Calculated properties

compound; space group; system; method; maximum local spin moment [μB]; elastic strain energy [meV/atom]; uniaxial stress (tension positive) [GPa]
GdYO3; #156; +1% [1-100] uniaxial strain; GGA-PBEsol; 6.774; 0.436; 0.788